Calculated properties

Within PET-MAD-S 1.6 (machine-learned potential), Au5 In1 Y4 (P4/mmm) is found to have a lowest q = 0 optical phonon frequency ν_opt (minus sign if imaginary) of 24.90 cm^-1.
Within DFT-PBEsol, Pd2CuAl3 (P4/mmm) is found to have a lowest q = 0 optical phonon frequency ν_opt (minus sign if imaginary) of 90.07 cm^-1.
Within EAM (force field), Co3 Fe2 Ni2 (C2/m) is found to have a lowest q = 0 optical phonon frequency ν_opt (minus sign if imaginary) of 132.1 cm^-1.
Pt3Pd2Ga (C2/m) was studied in PET-MAD-S 1.6 (machine-learned potential), where its lowest q = 0 optical phonon frequency ν_opt (minus sign if imaginary) equals 50.87 cm^-1.
Within vdW-DF-cx, Sc1 Si1 Ti1 (P4/nmm) is found to have a lowest q = 0 optical phonon frequency ν_opt (minus sign if imaginary) of 163.6 cm^-1.
Within DFT-PBEsol, Fe1 Ni1 Ti4 (P4/mmm) is found to have a lowest q = 0 optical phonon frequency ν_opt (minus sign if imaginary) of 104.3 cm^-1.
C1 O3 Sr1 (Ama2) was studied in DFT-PBEsol, where its lowest q = 0 optical phonon frequency ν_opt (minus sign if imaginary) equals 55.11 cm^-1.
Within DFT-PBEsol, Cu1 Ti1 Zr1 (P4/nmm) is found to have a lowest q = 0 optical phonon frequency ν_opt (minus sign if imaginary) of 84.07 cm^-1.
Ca1 O5 Se2 (C2/c) was studied in MACE-MPA-0 (machine-learned potential), where its lowest q = 0 optical phonon frequency ν_opt (minus sign if imaginary) equals -38.07 cm^-1.
Within DFT-PBEsol, O4 V1 W1 (Pbcn) (remark: not the ground state; doubtful) is found to have a lowest q = 0 optical phonon frequency ν_opt (minus sign if imaginary) of 28.59 cm^-1.
Ag1 Cr1 F1 O3 (C2/m) was studied in rVV10, where its lowest q = 0 optical phonon frequency ν_opt (minus sign if imaginary) equals 44.62 cm^-1.
Within DFT-PBEsol, Hf5 Pd3 (P4/mmm) is found to have a lowest q = 0 optical phonon frequency ν_opt (minus sign if imaginary) of 44.67 cm^-1.
Within DFT-PBEsol, Al1 Au3 Mn2 (P4mm) is found to have a lowest q = 0 optical phonon frequency ν_opt (minus sign if imaginary) of 60.48 cm^-1.
Within PET-MAD-S 1.6 (machine-learned potential), Ge4 V1 W1 (C2/m) is found to have a lowest q = 0 optical phonon frequency ν_opt (minus sign if imaginary) of 135.2 cm^-1.
Within rVV10, P1 Sc2 Te2 (R-3m) is found to have a lowest q = 0 optical phonon frequency ν_opt (minus sign if imaginary) of 58.92 cm^-1.
Within DFT-PBEsol, Fe1 Ge1 Ta1 (P63mc) is found to have a lowest q = 0 optical phonon frequency ν_opt (minus sign if imaginary) of 115.2 cm^-1.